DFT results

| Compound | System | Method | Remark | Result |
|---|---|---|---|---|
| clean Cu(111) single-crystal surface | ordered monolayer of the carboxylic acid C19H38O2 (R-COOH → RCOO* + ½ H2, R = octadecyl), 4.55 molecules/nm², 1 per cell | BEEF-vdW on rev-vdW-DF2 geometries | not checked against measurements | reaction energy per molecule (from the uncoated surface and the gas, negative if favourable) -1.46 eV; work function of the uncoated surface 4.98 eV |
| cleavage of hydrogen from surface-bound CNH, with CN and H both staying adsorbed, on tetragonal MoSi2(112) terminated by silicon | - | rev-vdW-DF2 | this method missed its lab check | activation barrier from the adsorbed reactant 1.18 eV |
| interstitial H in non-crystalline In-Ga oxide of metal ratio In:Ga = 1:5 | site-averaged value | HSE06 + transition-state theory with r2SCAN prefactors | a learned potential made the glass; not checked against measurements | log10 of the lowest-barrier hop's rate per second (charge +1, the proton moves to another O, at 100 °C) 3.0; log10 of the lowest-barrier hop's rate per second (charge +1, the proton moves to another O, at 250 °C) 5.9; log10 of the lowest-barrier hop's rate per second (charge +1, the proton moves to another O, at 400 °C) 7.5 |
| 3C-SiC (F-43m) with In on 6.25% of the Si sites (3.0×10²¹ cm⁻³) | periodic array of neutral dopants, at the undoped r2SCAN lattice, no spin-orbit coupling | HSE06 on r2SCAN geometries | not checked against measurements; its carriers are neither clearly free nor bound; the valence band edge is ill-defined | calculated mean energy of the impurity band in the gap (above the valence band edge) 0.09 eV; calculated bottom of the impurity band in the gap (above the valence band edge) -0.21 eV; calculated top of the impurity band in the gap (above the valence band edge) 0.36 eV; filling of the impurity band in the gap 58 %; share on In of the impurity band in the gap 13 %; share on In's neighbors of the impurity band in the gap 34 % |
| isolated neutral Zn–W diatomic system | lowest-lying state found, measured from the free-atom dissociation limit | scalar-relativistic ωB97M-V | not checked against measurements; lacks spin-orbit coupling, which matters here | interaction energy (1 Å apart) 161.5 eV; interaction energy (1.1 Å apart) 101.9 eV; interaction energy (1.2 Å apart) 65.15 eV; interaction energy (1.3 Å apart) 42.39 eV; interaction energy (1.4 Å apart) 28.08 eV; interaction energy (1.5 Å apart) 18.81 eV |
| c-elemental silicon | substitutional Zn impurity paired with a substitutional Al impurity, charge 0, spin 1/2, about Cs symmetry, nucleus: Si with 3 Si at 2.32 to 2.37 Å and 1 Zn at 2.39 Å, with the most spin, mean of 2 alike | DD-PBE0 on HSE06 geometries | the cell is far too small for this state | net spin on the atom (in its Voronoi cell) 0.098 electrons |
| formation of Al(CH3CH(CH2)CH3)* and Cl* from Al(CH3CH(CH2)CH3)Cl* on the RhAl(110) surface terminated by aluminum and rhodium | - | RPBE//rev-vdW-DF2 | - | activation barrier from the adsorbed reactant 0.13 eV |
| SiH3(NMe2) adsorbed on 4H-SiC(0001), with one OH on each top Si atom | molecular adsorbate, areal density 1.02 nm⁻² | RPBE-D3//r2SCAN+rVV10 | not checked against measurements; an idealized termination | adsorption energy (negative if bound) -0.46 eV |
| Ta_6 cluster adsorbed on Ti(0001) | without surface reaction | DFT (PBEsol) | the same calculation in r2SCAN+rVV10 missed its lab check; the program warned about an electronic state; the slab's magnetism may be an artefact | energy of the heaped or upright form less the flat-lying form -0.29 eV |
| CHOH* dissociation into CH* and OH* on Ru(0001) | - | harmonic transition-state theory on rev-vdW-DF2 | this method missed its lab check on barriers | log10 of the forward rate constant in s⁻¹ (200 °C) 10.1; log10 of the forward rate constant in s⁻¹ (300 °C) 10.7; log10 of the forward rate constant in s⁻¹ (400 °C) 11.1; log10 of the backward rate constant in s⁻¹ (300 °C, per site at unit coverages) -1.0 |
| the gas-phase reaction WO2I2 → WOI2 + O | - | a collision-limit estimate on CCSD(T)//PBE0-D3(BJ) | not checked against measurements | log10 of an upper bound on the high-pressure rate constant in s⁻¹ (200 °C) -56.3; log10 of an upper bound on the high-pressure rate constant in s⁻¹ (300 °C) -43.4; log10 of an upper bound on the high-pressure rate constant in s⁻¹ (400 °C) -34.3 |
| gaseous RuBr⁻ | quintet, anion of: ruthenium monobromide | ωB97X-D3(BJ) | - | zero-point energy 0.012 eV; harmonic wavenumber 187 cm-1 |